Simulation summary

ZnPd2V [P4/mmm]
functional: SCAN
density of states N(E) averaged over approximately EF ± 0.2 eV: 0.574 states/eV per atom
avg. Fermi velocity vF: 4.331 10⁵ m/s

Cu2NbTaLa [I-4m2], on the lattice of LaTaNbIr2
functional: DFT (PBEsol)
density of states N(E) averaged over approximately EF ± 0.2 eV: 1.301 states/eV per atom